Calculated properties

Formula  System  Method  Remark  Defect level (+2/0) above E$_{V}$ of a-HfO$_{2}$ [eV]
near-interface oxygen vacancy in a-HfO$_{2}$/a-Al$_{2}$O$_{3}$  distance to interface 2 = 3.1 Å, in a-Al$_{2}$O$_{3}$, Al coordination number 3  DFT-r2SCAN  one site in one model; the defect moves or rebonds away from this site; not converged with the cell's size; a lower structure may be missing; the same calculation in HSE06 missed its lab check  3.18